Task: estimate the r²SCAN result for C3 Hf3 N1 Zr1 in Pm-3m (face: (3 1 1)).
Answer: share of the equilibrium shape on {311} 0.0 %